We ran PBEsol on the band of the wag of NH2 bonded to Hf and Si (the highest in wavenumber of 3 such; one mode per cell) at the reacting site after the step N-HfCl3* + N2H4 → N-HfCl2(NHNH2)* + HCl (earlier: HfCl4 binds at N-H and loses Cl as HCl) on β-Si3N4(0001) with 6.0 NH2 and 6.0 NH per nm² (1.5 nm² cell) (remark: not checked against measurements; the product may have lower forms) and found that its I<sub>IR</sub> per cell (E ⊥ surface) is 7.1 km/mol.

When the band of the bend of OH bonded to two Hf (the 3rd highest in wavenumber of 5 such; one mode per cell) at the reacting site after the step O-H* + (O)2HfCl2* → (O)3HfCl* + HCl (earlier: HfCl4 binds at O-H and loses Cl as HCl, then the grafted group loses Cl as HCl to another O-H; one surface proton had also moved) on OH-terminated monoclinic HfO<sub>2</sub>(001) (7.6 bridging OH nm⁻²) (1.1 nm² cell) is calculated with PBEsol (remark: not checked against measurements; the product may have lower forms), the I<sub>IR</sub> per cell (E ⊥ surface) is 1.6 km/mol.

When the band of the rock of CH3 bonded to Si (mixed with the antisymmetric Si-C stretch of CH3 bonded to Si; the 2nd highest in wavenumber of 3 such; 2 modes per cell) at the reacting site after the step Si-H* + SiMe3(NMe2) → Si-SiMe3* + HNMe2 on H-passivated 4H-SiC(0001) with one H per top-layer Si atom (1.0 nm² cell) is calculated with r²SCAN+rVV10 (remark: not checked against measurements; the product may have lower forms), the I<sub>IR</sub> per cell (E ⊥ surface) is 0.0 km/mol.

We ran PBEsol on the band of the antisymmetric W-C stretch of C bonded to O and W (one mode per cell) at the reacting site after the step W(CO)6 → W(CO)5* + CO* on bare Ru(0001) surface (1.0 nm² cell) (remark: not checked against measurements; the product may have lower forms) and found that its I<sub>IR</sub> per cell (E ⊥ surface) is 0.4 km/mol.

When the band of the O-H stretch of hydrogen-bonded OH bonded to Si (one mode per cell) at the reacting site after the step O-H* + (O)2Hf(C5H5)(NMe2)* → (O)3Hf(C5H5)* + HNMe2 (earlier: HfCp(NMe2)3 binds at O-H and loses NMe2 as HNMe2, then the grafted group loses NMe2 as HNMe2 to another O-H) on amorphous SiO<sub>2</sub> with a surface OH density of 4.1 nm⁻² (1.5 nm² cell) is calculated with rev-vdW-DF2 (remark: not checked against measurements; one small patch, and a learned potential made the glass; the product may have lower forms), the I<sub>IR</sub> per cell (E ⊥ surface) is 0.0 km/mol.

We ran PBEsol on the band of the umbrella of CH3 bonded to N (2 modes per cell) at the reacting site after the step Si-H* + Mo(NtBu)2(NMe2)2 → Si-Mo(NtBu)2(NMe2)* + HNMe2 on Si(100)-(2×1), with one H on each dimer atom (1.2 nm² cell) (remark: not checked against measurements; the product may have lower forms) and found that its I<sub>IR</sub> per cell (E ⊥ surface) is 0.7 km/mol.

When the band of the O-H stretch of weakly hydrogen-bonded OH bonded to two Zn (one mode per cell) at the reacting site after the step O-H* + O-MoO2Cl* → (O)2MoO2* + HCl (earlier: MoO2Cl2 binds at O-H and loses Cl as HCl) on amorphous InGaZnO<sub>4</sub> with a surface OH density of 6.9 nm⁻² (1.2 nm² cell) is calculated with rev-vdW-DF2 (remark: not checked against measurements; one small patch, and a learned potential made the glass; the product may have lower forms), the I<sub>IR</sub> per cell (E ⊥ surface) is 14 km/mol.

When the band of the Ga-O stretch of OH bonded to Ga (4 modes per cell) at the reacting site before the step O-H* + SiMe3(NMe2) → O-SiMe3* + HNMe2 on GaAs(110) with 1 ML OH atop surface Ga and 1 ML H atop surface As (one per site) (1.4 nm² cell) is calculated with rev-vdW-DF2 (remark: not checked against measurements), the I<sub>IR</sub> per cell (E ⊥ surface) is 59 km/mol.